When Zn3O4 [Fd-3m, no. 227] (+2.4% (111) biaxial strain, out-of-plane dimension fixed) is calculated with GGA-PBEsol, the average nearest-neighbor distance is 2.001 angstrom, the minimum first-shell coordination distance d_min of Zn is 1.968 angstrom and the longest Zn–neighbour distance in the first coordination sphere is 2.065 angstrom.
When a two-dimensional (2D) nanosheet of Al2TeSe (cell parameters taken from Ga2TeSe) is calculated with GGA-PBE, the average nearest-neighbor distance is 2.579 angstrom, the vertical height h between the lowest and highest atoms is 4.993 angstrom and the Al-site bond length averaged over the 4 nearest neighbours is 2.594 angstrom.
When CuNaSe [P4/nmm, no. 129] (+2.4% (110) biaxial strain, out-of-plane dimension fixed) is calculated with GGA-PBE, the average nearest-neighbor distance is 2.727 angstrom, the minimum first-shell coordination distance d_min of Se is 2.583 angstrom and the longest Se–neighbour distance in the first coordination sphere is 2.583 angstrom.
We ran GGA-PBEsol on SnSi3 [R3m, no. 160] (cell parameters taken from GeSi3) and found that its average nearest-neighbor distance is 2.319 angstrom and its Sn-site bond length averaged over the 4 nearest neighbours is 2.450 angstrom.
We ran GGA-PBEsol on Al4GaAs5 [R3m, no. 160] (+1% (11-20) biaxial strain, out-of-plane dimension fixed) and found that its average nearest-neighbor distance is 2.471 angstrom, its minimum first-shell coordination distance d_min of As is 2.470 angstrom and its longest As–neighbour distance in the first coordination sphere is 2.482 angstrom.
When Ga4NP3 [P-4m2, no. 115] (shear strain of +4.5% between the [100] and [001] directions) is calculated with GGA-PBE, the average nearest-neighbor distance is 2.240 angstrom, the minimum first-shell coordination distance d_min of P is 2.322 angstrom and the longest P–neighbour distance in the first coordination sphere is 2.372 angstrom.
We ran GGA-PBEsol on ZrTiSi2 [Pmn21] (+1% biaxial strain in the (001) plane, other dimensions held) and found that its average nearest-neighbor distance is 2.543 angstrom, its minimum first-shell coordination distance d_min of Si is 2.446 angstrom and its longest Si–neighbour distance in the first coordination sphere is 2.935 angstrom.
When a two-dimensional (2D) nanosheet of MgP2ZrS6 (cell parameters taken from MgP2TiS6) is calculated with GGA-PBE, the average nearest-neighbor distance is 2.190 angstrom, the vertical height h between the lowest and highest atoms is 3.230 angstrom and the Zr-site bond length averaged over the 6 nearest neighbours is 2.617 angstrom.
We ran rev-vdW-DF2 on CdMgGe2O4 [P4mm, no. 99] (cell parameters taken from MgCdSn2O4) and found that its average nearest-neighbor distance is 2.100 angstrom and its Ge-site bond length averaged over the 4 nearest neighbours is 2.142 angstrom.
When BaHg2Si2S7 [Pc] (on the lattice of BaHg2Si2Se7) is calculated with GGA-PBEsol, the average nearest-neighbor distance is 2.282 angstrom and the average distance from the S site to its first coordination shell is 2.218 angstrom.
We ran GGA-PBEsol on MgGa2GeN4 [I-4] (+3% biaxial strain in the (110) plane, other dimensions held) and found that its average nearest-neighbor distance is 1.950 angstrom, its minimum first-shell coordination distance d_min of Mg is 2.083 angstrom and its longest Mg–neighbour distance in the first coordination sphere is 2.103 angstrom.
We ran GGA-PBE on MnPO4 [Cmcm, no. 63] (+2% (001) biaxial strain, out-of-plane dimension fixed) and found that its average nearest-neighbor distance is 1.610 angstrom, its minimum first-shell coordination distance d_min of P is 1.544 angstrom and its longest P–neighbour distance in the first coordination sphere is 1.575 angstrom.
We ran GGA-PBE on Al6P5As [Pmm2] (on the lattice of Ga6P5As) and found that its average nearest-neighbor distance is 2.391 angstrom and its Al-site bond length averaged over the 4 nearest neighbours is 2.401 angstrom.
We ran r²SCAN on a two-dimensional (2D) nanosheet of GeS (+1.2% in-plane biaxial strain) and found that its average nearest-neighbor distance is 2.409 angstrom, its vertical height h between the lowest and highest atoms is 2.598 angstrom, its minimum first-shell coordination distance d_min of S is 2.409 angstrom and its longest S–neighbour distance in the first coordination sphere is 2.418 angstrom.
We ran r2SCAN+rVV10 on Mo3WS3Te5 [Cm, no. 8] (shear strain of +1.2% between the [010] and [001] directions) and found that its average nearest-neighbor distance is 2.530 angstrom, its minimum first-shell coordination distance d_min of W is 2.381 angstrom and its longest W–neighbour distance in the first coordination sphere is 2.381 angstrom.
We ran PBE+D3(BJ) on ReSeS [P-6m2, no. 187] (cell parameters taken from WSeS) and found that its average nearest-neighbor distance is 2.450 angstrom and its Re-site bond length averaged over the 6 nearest neighbours is 2.468 angstrom.